First-principles data

wurtzite GaN in P63mc, vacancy of Ga next to interstitial F, net spin 2 μB at charge 0 and 1 μB at charge -1
functional: hybrid DFT (HSE06)
remark: the same atoms are lower as another defect; the spin is unsure; the carrier changes its orbital on the way; such barriers missed their lab check, and real ones can be far lower
Marcus barrier height for electron trapping at the defect with charge 0: 0.53 eV

4H-silicon carbide, Si monovacancy next to a B dopant on a C site, Si on h and C on k, m = 1 μB at charge 0, m = 2 μB at charge -1, q = 0 in a metastable configuration
functional: HISS
remark: the same atoms are lower as another defect; may be a broken-symmetry spin state; such barriers missed their lab check, and real ones can be far lower
activation barrier for capture of a hole at charge -1, Marcus model: 1.24 eV

beta-gallium(III) oxide, Ga monovacancy next to a Ca dopant on a Ga site, first Ga site 4-coordinate by O, mean 1.84 Å, second Ga site 4-coordinate by O, mean 1.84 Å, spin-only moments 3 μB (charge +3) and 4 μB (charge +2)
functional: DFT (r2SCAN)
remark: it has rearranged away from the named sites; the same atoms are lower as another defect; the spin is unsure; one charge is never the lowest (negative U); one vibration describes it poorly; one charge would lose its carrier to a band; the host also self-traps holes; from an extrapolated curve; such barriers missed their lab check, and real ones can be far lower
activation barrier for capture of a hole at charge +2, Marcus model: 1.23 eV

C-type yttria, Cu dopant on an Y site, Y site, CN = 6 (O), d_avg = 2.28 Å, M = 2 μB (q = 0), 1 μB (q = -1), metastable at q = 0
functional: DFT (r2SCAN)
remark: such barriers missed their lab check, and real ones can be far lower
Marcus barrier height for electron trapping at the defect with charge 0: 1.48 eV

low quartz (silica), S dopant on an O site next to a F dopant on an O site, spin state with total moment 1 μB for defect charge 0 and 0 μB for defect charge -1, metastable form of the defect at charge 0
functional: DFT (r2SCAN)
remark: it has rearranged away from the named sites; one charge is never the lowest (negative U); other motions may carry the capture; the carrier moves to other atoms on the way, and a lower barrier may exist; one vibration describes it poorly; such barriers missed their lab check, and real ones can be far lower
activation barrier for capture of a hole at charge -1, Marcus model: 0.11 eV

monoclinic hafnia, interstitial H next to a Hf monovacancy, spin state with total moment 1 μB for defect charge 0 and 0 μB for defect charge -1
functional: DFT (r2SCAN)
remark: from an extrapolated curve; such barriers missed their lab check, and real ones can be far lower
Marcus barrier height for electron trapping at the defect with charge 0: 0.98 eV

Si (silicon), interstitial Li next to a substitutional Pt impurity, spin state with total moment 0 μB for defect charge +1 and 1 μB for defect charge 0
functional: hybrid DFT (HSE06)
remark: the spin is unsure; such barriers missed their lab check, and real ones can be far lower
Marcus barrier height for electron trapping at the defect with charge +1: 0.73 eV
activation barrier for capture of a hole at charge 0, Marcus model: 0.40 eV

bixbyite indium(III) oxide in Ia-3, In monovacancy next to a Zn dopant on an In site, first In site 6-coordinate by O, mean 2.18 Å, second In site 6-coordinate by O, mean 2.19 Å, spin-only moments 3 μB (charge +1) and 2 μB (charge 0)
functional: HISS
remark: the same atoms are lower as another defect; the spin is unsure; the host also self-traps holes; such barriers missed their lab check, and real ones can be far lower
activation barrier for capture of a hole at charge 0, Marcus model: 0.00 eV

rutile titanium dioxide in P4_2/mnm, interstitial H, spin state with total moment 0 μB for defect charge +1 and 1 μB for defect charge 0
functional: hybrid DFT (HSE06)
remark: depends on the cell's size; the host also self-traps holes; from an extrapolated curve; such barriers missed their lab check, and real ones can be far lower
activation barrier for capture of a hole at charge 0, Marcus model: 1.36 eV

CdTe (cadmium telluride), Ge dopant on a Cd site, spin state with total moment 0 μB for defect charge +2 and 1 μB for defect charge +1
functional: DFT (r2SCAN)
remark: such barriers missed their lab check, and real ones can be far lower
Marcus barrier height for electron trapping at the defect with charge +2: 0.29 eV
classical activation energy for hole capture at charge +1, from the CC diagram: 0.00 eV
activation barrier for capture of a hole at charge +1, Marcus model: 0.01 eV

β-silicon nitride, interstitial H next to interstitial H, spin state with total moment 1 μB for defect charge -1 and 0 μB for defect charge -2, metastable form of the defect at charge -1
functional: HISS
remark: one charge is never the lowest (negative U); the pair isn't bound at some charges; other motions may carry the capture; the carrier moves to other atoms on the way, and a lower barrier may exist; such barriers missed their lab check, and real ones can be far lower
activation barrier for capture of a hole at charge -2, Marcus model: 0.31 eV

AlN (aluminum nitride), Al on the N site, spin state with total moment 3 μB for defect charge +1 and 2 μB for defect charge 0
functional: HISS
remark: the carrier changes its orbital on the way; such barriers missed their lab check, and real ones can be far lower
Marcus barrier height for electron trapping at the defect with charge +1: 0.91 eV

zinc-blende GaP in F-43m, Pt on Ga's site, net spin 0 μB at charge -1 and 1 μB at charge -2
functional: DFT (r2SCAN)
remark: the spin is unsure; a lower electronic state was found; other motions may carry the capture; the carrier changes its orbital on the way; such barriers missed their lab check, and real ones can be far lower
activation barrier for capture of a hole at charge -2, Marcus model: 1.16 eV

GaAs (gallium arsenide), W dopant on a Ga site, spin state with total moment 2 μB for defect charge +1 and 1 μB for defect charge 0
functional: HISS
remark: the spin is unsure; such barriers missed their lab check, and real ones can be far lower
Marcus barrier height for electron trapping at the defect with charge +1: 1.06 eV

InGaZnO4 (IGZO) in P2/m, In monovacancy next to a Si dopant on a Ga site, ordered cation arrangement, at the In site with 6 O nearest neighbours, mean distance 2.19 Å, net magnetization 1 μB in charge state -1 and 0 μB in charge state -2
functional: DFT (r2SCAN)
remark: from an extrapolated curve; such barriers missed their lab check, and real ones can be far lower
Marcus barrier height for electron trapping at the defect with charge -1: 0.61 eV
classical activation energy for hole capture at charge -2, from the CC diagram: 0.01 eV
activation barrier for capture of a hole at charge -2, Marcus model: 0.00 eV